DFT results

According to DFT (r2SCAN), intermetallic BaFe2Ga5 (Immm, No. 71) has a bulk modulus of 58 GPa.